Calculated properties

Q: What does SevenNet-0+D3(BJ) (machine-learned potential) give for orthorhombic HfWSi2O8 (Imm2, #44) (remark: without LO-TO splitting)?
A: The highest Γ-point phonon frequency is 863 cm-1.

Q: What does DFT-PBEsol give for tetragonal vanadium dioxide (I4/m, #87) (at 5 gigapascals)?
A: The total magnetic moment per atom is 0.33 μ_B/atom.

Task: estimate the DFT-PBEsol result for Mg3HgF8 (Pmmm) (remark: doubtful).
Answer: harmonic mean of the directional hole effective masses 1.642 m_0

Q: What does DFT-PBE give for an ultrathin sheet of tin disulfide?
A: The EA is 5.24 eV.